Computed values

DFT (r2SCAN) gives an added Nb atom in a-Ti$_{42}$Si$_8$N$_{50}$ (optimized from starting points in the largest free-volume pockets, avg. over sites) (remark: a learned potential made the glass) a Bader charge of Nb (at rest) of 1.41 e, a Bader volume of Nb (at rest) of 14.3 Å³, a magnetic moment of Nb (at rest) of 0 μB and a distance from Nb to its nearest atom (at rest) of 2.09 Å.
G0W0@ωB97X-D3(BJ)//ωB97X-D3(BJ) predicts that gaseous Rh(Me-amd)(CO) (name: carbonyl(N,N'-dimethylacetamidinato)rhodium) (remark: not checked against measurements) has a binding energy of occupied level 19 (counted from the highest, with levels of like energy grouped) of 23.1 eV, a binding energy of occupied level 20 (counted from the highest, with levels of like energy grouped) of 23.9 eV, a binding energy of occupied level 21 (counted from the highest, with levels of like energy grouped) of 26.7 eV, a binding energy of occupied level 22 (counted from the highest, with levels of like energy grouped) of 29.3 eV and a binding energy of occupied level 23 (counted from the highest, with levels of like energy grouped) of 33.8 eV.
DFT (r2SCAN) gives a Zn atom (neighbours O at 2.08, 2.13, 2.15 and 2.15 Å; H at 1.58 Å; nearest metal Zn at 2.73 Å; 1.58 Å from the defect) at an O vacancy with one H 2.7 Å away (charge -1; as H on metal; the missing O was bonded to 1 In and 3 Zn; the metals nearest to the vacant site are In at 1.4 Å, Zn at 2.2 Å, Zn at 2.4 Å, Zn at 3.0 Å and In at 3.2 Å) in glassy InGaZnO$_4$ (remark: such values missed their lab check; a learned potential made the glass; metals trap two of the electrons, and in HSE06 such forms are almost never as stable as charge +1; includes a lasting rearrangement of the glass) a quadrupole coupling C_Q of ⁶⁷Zn of -23.4 MHz and a field-gradient asymmetry η of 0.82.
DFT (r2SCAN) predicts that a Ga atom (bonded to 4 O at 1.81 to 1.99 Å) in amorphous ternary oxide containing gallium and zinc in a mole ratio of 1 to 1 (defect-free, melt-quenched sample 4) (remark: such values missed their lab check; a learned potential made the glass) has a quadrupole coupling C_Q of ⁷¹Ga of 29.3 MHz and a field-gradient asymmetry η of 0.64.